DFT results

YbAgGe in P-62m by SCAN -> magnetic moment per atom 0.00 Bohr magnetons per atom